DFT results

Formula  Symmetry  Method  Remark  Result
Mn2MoAs2  Cm  r2SCAN+rVV10  -  magnetic moment 0.7 Bohr magnetons per atom
(3-1-21)-oriented PdTe6O13 surface  R-3  r2SCAN+rVV10  -  surface formation energy 0.5 J/m²
NiCuO2  C2/m  HSE06 hybrid DFT  -  magnetic moment 0.0 Bohr magnetons per atom
GaFe2MnN4  I-42m  r2SCAN meta-GGA  -  highest magnetic moment on any atom 3.16 Bohr magnetons; magnetization 0.00 T; magnitude of the spin polarisation of the Fermi-level density of states 0.00 %; energetic preference for ferromagnetism over the lowest-lying alternative ordering -469 meV per magnetic atom
Mn3Mo5Hf4  P-6m2  r2SCAN meta-GGA  -  formation energy from the elements -0.1 eV per atom
V10Ti3O16  P1  r2SCAN+U  the magnetic order is undecided  magnetic moment 0.0 Bohr magnetons per atom
In3BiTe6  P-31m  r2SCAN+rVV10  -  crystallographic density D_x 5.99 g/cc; decomposition energy ΔE_d (compound minus competing phases) 29 meV per atom; cohesive energy 2.90 eV per atom
Ru2TiCrSrBa2KO12  Cmme  r2SCAN+U, by a search for non-collinear orders  -  total magnetic moment allowing for noncollinear order 1.89 μB per formula unit